When a neutral O interstitial (O(i)) in ordered NbWS3.5Te0.5 in P3m1 (36-atom cell) is calculated with r²SCAN+D3(BJ), the density of states within about 0.4 eV of the Fermi level is 0.361 states/eV per atom.
When Au substituting for Pt in Pt2PdSi4 in R-3m (1 in 8) is calculated with HSE12s, the density of states within about 0.4 eV of the Fermi level is 0.253 states/eV per atom.
When a substitutional Pd impurity at the Au site (PdAu) in Mg2AuAg in Fm-3m (1 in 16) is calculated with HSE06 (remark: doubtful), the density of states within about 0.4 eV of the Fermi level is 0.235 states/eV per atom.
When Cd substituting for Ga (site 1 of 3) in Ca2Au3InGa4 in P-4m2 (5% Cd) is calculated with r2SCAN, the density of states within about 0.4 eV of the Fermi level is 0.407 states/eV per atom.
When a substitutional Sn impurity at the In site (SnIn) in Nb2Ir2In in P4/mbm (1 in 6) is calculated with optB88-vdW, the density of states within about 0.4 eV of the Fermi level is 0.528 states/eV per atom.
We ran HSE06 on the neutral Li self-interstitial (Li(i)) in LiSrZnF6 in P312 (27-atom cell) and found that its density of states within about 0.4 eV of the Fermi level is 0.422 states/eV per atom.
We ran OFR2 on Sr2ScTiO6 in Fm-3m and found that its density of states within about 0.4 eV of the Fermi level is 0.538 states/eV per atom.
We ran PBEsol on a substitutional Hf impurity at the Fe site (HfFe) in perovskite SrFeO3 (1 in 7) and found that its density of states within about 0.4 eV of the Fermi level is 0.245 states/eV per atom, its spin polarisation near the Fermi level is -32.58 %, its net spin moment of the cell is 19.86 μB and its largest spin moment on one atom is 2.607 μB.
We ran r2SCAN on a substitutional O impurity at the N site (ON) (next to 6 Ta) in Ta2NbN3 in Amm2 (16.7% O) and found that its density of states within about 0.4 eV of the Fermi level is 0.273 states/eV per atom.
We ran r²SCAN+D3(BJ) on Zn substituting for Mo in WC-type MoN in P-6m2 (5.56% Zn) and found that its density of states within about 0.4 eV of the Fermi level is 0.493 states/eV per atom.
We ran r2SCAN on a substitutional B impurity at the N site (BN) (next to 3 Hf and 3 Zr) in HfZrNbN2 in R3m (12.5% B) and found that its density of states within about 0.4 eV of the Fermi level is 0.340 states/eV per atom.
When a neutral vacancy on the Br sublattice (VBr) in RuBr3 in P63/mcm (24-atom cell) is calculated with r²SCAN+rVV10, the density of states within about 0.4 eV of the Fermi level is 0.707 states/eV per atom.
We ran r2SCAN on a substitutional Ni impurity at the Cu site (NiCu) in Cu2In2Sb in C2/m (1 in 12) and found that its density of states within about 0.4 eV of the Fermi level is 0.367 states/eV per atom.
When a substitutional In impurity at the Cu site (InCu) (site 1 of 2) in Cu2ZnSnO4 in Pmm2 (1 in 8) is calculated with LDA (remark: doubtful: the cells may differ in a second way, such as a distortion that only some of them made, so their differences needn't come from the stated change), the density of states within about 0.4 eV of the Fermi level is 0.388 states/eV per atom.
When Ba3CaCo2Na2N2 in Fmmm is calculated with HSE06, the density of states within about 0.4 eV of the Fermi level is 0.426 states/eV per atom.
When Hf5CdSi4 in Imma (far pair) is calculated with LDA, the density of states within about 0.4 eV of the Fermi level is 0.538 states/eV per atom.